DFT results

formula  case  functional  remark  gallium-71 quadrupolar coupling C_Q [MHz]
amorphous InGaZnO4 (cooled at 3 K/ps)  Ga atom (bonded to 4 O at 1.83 to 1.88 Å), defect-free, quenched sample 2  r2SCAN with semicore states  such values missed their lab check; a learned potential made the glass  25.2